First-principles data

InGaSb2 in P3m1; MACE-MPA-0 (machine-learned potential); incompressibility 44 GPa